Simulation summary

According to r2SCAN, TaVN (P-3m1) has a volume of 12 Å³/atom.

According to rMS-RPBEl, InRuIrSn (Imm2) has an average DOS within approximately ±0.4 eV of the Fermi level of 0.564 states/eV per atom.